Simulation summary

1. surface obtained by adding 5.3 Cl atoms per nm² to bare Ru(0001), recoil ejection of RuCl from the surface, kick along the outward normal to the group fragment of 1 Ru and 1 Cl as a whole with ligands that it shared with its neighbours, which has 9 Ru-Ru and 2 Cl-Ru bonds to the surface and whose Ru lies 1.96 Å below the highest atom, 0.76 nm² cell at 0 K, one trajectory after a recoil of 9.321 eV: r²SCAN molecular dynamics magnetic moment within the fragment of 1 Ru and 1 Cl's atomic spheres (at 153.76 fs) 3.17 μB, magnetic moment within the fragment of 1 Ru and 1 Cl's atomic spheres (at 198.42 fs) 3.14 μB, magnetic moment within the fragment of 1 Ru and 1 Cl's atomic spheres (at 256.47 fs) 3.00 μB